First-principles data

formula & system & theory & remark & ΔE$_{f}$ [eV] \\
\hline
haydeeite (MgH$_{6}$Cu$_{3}$O$_{6}$Cl$_{2}$) & neutral V$_{\mathrm{Cu}}$, 36-atom supercell, elemental reference states & r2SCAN+D4 & doubtful: it includes the strain energy of another functional's geometry & 3.29 \\